Computed values

At the MACE-MPA-0 (machine-learned potential) level, ScVAl2Sb2 (space group F222) shows a volume of 19.7 Å³/atom.

At the GGA-PBE level, BaAsP (space group P6/mmm) (1/1 superlattice) shows a volume of 27.0 Å³/atom.

At the r²SCAN level, ordered Al0.5Ga0.5B2N3 (space group Pm) (2/2 superlattice) shows a volume of 7.5 Å³/atom.

According to MACE-MPA-0 (machine-learned potential), Co2Mg2N (space group P4/mmm) (remark: not the ground state) has a volume of 12.9 Å³/atom.

According to r²SCAN, Ag3Au3InSn (space group P3m1) (2 + 2 superlattice) has a volume of 18.7 Å³/atom.

According to EAM (force field), NiAgCu2 (space group P4/mmm) has a volume of 13.3 Å³/atom.

According to GGA-PBE, PdPtSi2 (space group P2_1/m) has a volume of 15.2 Å³/atom.

At the GGA-PBE level, AlInNAs (space group Pmm2) shows a volume of 18.8 Å³/atom.